Computed values

With r²SCAN, we obtain for Ag2MgGeS4 [I-4, tetragonal] an electric field gradient Vzz at Mg of -0.31 ×10²¹ V/m², an EFG asymmetry parameter η at the Mg site of 0.00, a Mg NQCC (absolute value) of 1.51 MHz, a highest zero-field quadrupole resonance frequency of the Mg nuclei of 0.453 MHz, an electric field gradient Vzz at Ge of -0.195 ×10²¹ V/m² and an EFG asymmetry parameter η at the Ge site of 0.00.
With r²SCAN, we obtain for Ca2NiZn3Ge4 [P-4m2, tetragonal] an electric field gradient Vzz at Ca of 0.77 ×10²¹ V/m², an EFG asymmetry parameter η at the Ca site of 0.78, a Ca NQCC (absolute value) of 0.761 MHz, a highest zero-field quadrupole resonance frequency of the Ca nuclei of 0.152 MHz, an electric field gradient Vzz at Ni of 0.86 ×10²¹ V/m² and an EFG asymmetry parameter η at the Ni site of 0.00.
Calculations on MgAg5Ga [P4/mmm, tetragonal] with r²SCAN yield an electric field gradient Vzz at Mg of 0.29 ×10²¹ V/m², an EFG asymmetry parameter η at the Mg site of 0.00, a Mg NQCC (absolute value) of 1.38 MHz, a highest zero-field quadrupole resonance frequency of the Mg nuclei of 0.414 MHz, an electric field gradient Vzz at Ga of 2.41 ×10²¹ V/m² and an EFG asymmetry parameter η at the Ga site of 0.00.
With r²SCAN, we obtain for LiTiVO5 [C2/c, monoclinic] an electric field gradient Vzz at Li of 0.22 ×10²¹ V/m², an EFG asymmetry parameter η at the Li site of 0.26, a Li NQCC (absolute value) of 0.211 MHz, a highest zero-field quadrupole resonance frequency of the Li nuclei of 0.107 MHz, an electric field gradient Vzz at Ti of -8.70 ×10²¹ V/m² and an EFG asymmetry parameter η at the Ti site of 0.36.
With r2SCAN+rVV10, we obtain for Cd2AsCl2 [P2_1/c, monoclinic] an electric field gradient Vzz at As of 17.8 ×10²¹ V/m², an EFG asymmetry parameter η at the As site of 0.33, an As NQCC (absolute value) of 134 MHz and a highest zero-field quadrupole resonance frequency of the As nuclei of 68.0 MHz.
Calculations on CaCu2Ga5 [Immm, orthorhombic] with r²SCAN yield an electric field gradient Vzz at Ca of 1.45 ×10²¹ V/m², an EFG asymmetry parameter η at the Ca site of 0.32, a Ca NQCC (absolute value) of 1.43 MHz, a highest zero-field quadrupole resonance frequency of the Ca nuclei of 0.303 MHz, an electric field gradient Vzz at Cu of 1.36 ×10²¹ V/m² and an EFG asymmetry parameter η at the Cu site of 0.48.
Calculations on CaAc2TlN [P4/mmm, tetragonal] with r2SCAN+rVV10 yield an electric field gradient Vzz at Tl of -2.00 ×10²¹ V/m², an EFG asymmetry parameter η at the Tl site of 0.00, an electric field gradient Vzz at N of 1.92 ×10²¹ V/m², an EFG asymmetry parameter η at the N site of 0.00, a N NQCC (absolute value) of 0.949 MHz and a highest zero-field quadrupole resonance frequency of the N nuclei of 0.712 MHz.
With r²SCAN, we obtain for W2GaSi3 [P4mm, tetragonal] an electric field gradient Vzz at Ga of -3.95 ×10²¹ V/m², an EFG asymmetry parameter η at the Ga site of 0.00, a Ga NQCC (absolute value) of 16.3 MHz and a highest zero-field quadrupole resonance frequency of the Ga nuclei of 8.16 MHz.
With r2SCAN+U, we obtain for CaCoSi4O10 [Ccce, orthorhombic] an electric field gradient Vzz at Ca of 0.74 ×10²¹ V/m², an EFG asymmetry parameter η at the Ca site of 0.22, a Ca NQCC (absolute value) of 0.729 MHz, a highest zero-field quadrupole resonance frequency of the Ca nuclei of 0.155 MHz, an electric field gradient Vzz at Co of 4.27 ×10²¹ V/m² and an EFG asymmetry parameter η at the Co site of 0.86.
With r²SCAN, we obtain for Ti2NiCu [P4/mmm] an electric field gradient Vzz at Ti of 0.96 ×10²¹ V/m², an EFG asymmetry parameter η at the Ti site of 0.00, a Ti NQCC (absolute value) of 5.73 MHz, a highest zero-field quadrupole resonance frequency of the Ti nuclei of 1.23 MHz, an electric field gradient Vzz at Ni of 0.92 ×10²¹ V/m² and an EFG asymmetry parameter η at the Ni site of 0.00.
Calculations on C4H8N2O2 [Pbca, orthorhombic] with r2SCAN+rVV10 yield an electric field gradient Vzz at O of -13.8 ×10²¹ V/m², an EFG asymmetry parameter η at the O site of 0.38, an O NQCC (absolute value) of 8.57 MHz, a highest zero-field quadrupole resonance frequency of the O nuclei of 2.50 MHz, an electric field gradient Vzz at N of -6.37 ×10²¹ V/m² and an EFG asymmetry parameter η at the N site of 0.43.
With r²SCAN, we obtain for ScFeBC [P4/nmm, tetragonal] an electric field gradient Vzz at Sc of 0.01 ×10²¹ V/m², an electric field gradient Vzz at Fe of 2.92 ×10²¹ V/m², an EFG asymmetry parameter η at the Fe site of 0.00, an electric field gradient Vzz at B of -2.03 ×10²¹ V/m², an EFG asymmetry parameter η at the B site of 0.00 and a B NQCC (absolute value) of 1.99 MHz.
Calculations on Sr2Br3Cl [C2/m] with r2SCAN+rVV10 yield an electric field gradient Vzz at Cl of 0.59 ×10²¹ V/m², an EFG asymmetry parameter η at the Cl site of 0.89, a Cl NQCC (absolute value) of 1.17 MHz and a highest zero-field quadrupole resonance frequency of the Cl nuclei of 0.656 MHz.
With r²SCAN, we obtain for Nb2Mn21C6 [Fm-3m] an electric field gradient Vzz at Nb of 1.57 ×10²¹ V/m², an EFG asymmetry parameter η at the Nb site of 0.88, a Nb NQCC (absolute value) of 12.1 MHz, a highest zero-field quadrupole resonance frequency of the Nb nuclei of 1.89 MHz, an electric field gradient Vzz at C of 0.53 ×10²¹ V/m² and an EFG asymmetry parameter η at the C site of 0.14.
Calculations on NiAu4Zn5 [P4/mmm] with r²SCAN yield an electric field gradient Vzz at Ni of -0.13 ×10²¹ V/m², an EFG asymmetry parameter η at the Ni site of 0.00, a Ni NQCC (absolute value) of 0.508 MHz and a highest zero-field quadrupole resonance frequency of the Ni nuclei of 0.254 MHz.
Calculations on Li9V5Si2O16 [P-1, triclinic] with r2SCAN+U yield an electric field gradient Vzz at Si of 0.59 ×10²¹ V/m² and an EFG asymmetry parameter η at the Si site of 0.60.